Calculated properties

Calculations on the SrMgZn(11-20) surface (space group P-6m2, no. 187) (film 7.2 angstroms in thickness) with HSE06 (remark: doubtful: it includes the strain energy of another functional's geometry) yield a surface energy of 0.7 J/m². With PET-OMAD-S (machine-learned potential), we obtain for Zr4AuAg (space group P4/mmm, no. 123) a formation energy of -0.3 eV per atom. With PBEsol, we obtain for EuCd11 (space group I41/amd) a spin polarisation near the Fermi level of 59.30 % and a largest spin moment on one atom of 6.934 μB. With PBEsol, we obtain for Rb4CdP2 (space group R-3m, no. 166) (remark: doubtful) a static dielectric constant of 9. Calculations on a neutral interstitial O atom (O_i) in ScCu6Si2 (space group P4/mmm, no. 123) (36 atoms/cell) with PBEsol yield a density of states within about 0.4 eV of the Fermi level of 0.334 states/eV per atom. Calculations on Ru substituting for Rh in Rh4GaAl3 (space group P4/mmm) (1 in 16) with r2SCAN+SOC (remark: doubtful: it includes the strain energy of another functional's geometry) yield a substitution energy of 0.3 eV. Calculations on Mo4GaSe8 (space group F-43m) with PBEsol yield a density of states within about 0.4 eV of the Fermi level of 0.551 states/eV per atom, a spin polarisation near the Fermi level of -8.19 % and a largest spin moment on one atom of 0.151 μB. Calculations on a neutral vacancy on the Se sublattice (V_Se) (site 2 of 2) in Zn6S3Se2Te (space group P3m1, no. 156) (36-atom cell, chemical potentials of the pure elements) with r2SCAN yield a formation energy of 4.0 eV. Calculations on the (100) surface of MoIr4Cu3Al4 (space group C2) (12.2 Å film) with vdW-DF yield a density of states within about 0.2 eV of the Fermi level of 0.555 states/eV per atom. Calculations on a neutral Ta-on-Ti antisite (next to 8 Al and 4 Ti) in Ti4TaAl5 (space group P2/m) (30-atom cell, from the pure elements) with LDA (remark: doubtful: it includes the strain energy of another functional's geometry) yield a formation energy of 0.4 eV. Calculations on the NbRhAl2(110) surface (space group P4/mmm, no. 123) (film 8.3 angstroms in thickness) with LDA (remark: doubtful: it includes the strain energy of another functional's geometry) yield a surface energy of 2.2 J/m². Calculations on the BaCoSi2(100) surface (space group Pmmn, no. 59) (film 3.9 angstroms in thickness) with LDA (remark: doubtful: it includes the strain energy of another functional's geometry) yield a surface energy of 1.4 J/m². With r2SCAN, we obtain for the Zr8Bi(001) surface (space group I4/mmm, no. 139) (film 8.4 angstroms in thickness) a work function of 3.6 eV. With r2SCAN+SOC, we obtain for the Sc2PtPd(110) surface (space group Fm-3m, no. 225) (film 11.5 angstroms in thickness) a computed band gap of 0.0 eV. Calculations on the Heusler FeCo2Ga(110) surface (film 8.0 angstroms in thickness) with r2SCAN yield a magnetic moment of 1.4 μB per atom. Calculations on a neutral As antisite on the Cd site (As_Cd) in CdPbAs2 (space group I-42d, no. 122) (32-atom cell, chemical potentials of the pure elements) with r2SCAN yield a formation energy of 1.5 eV.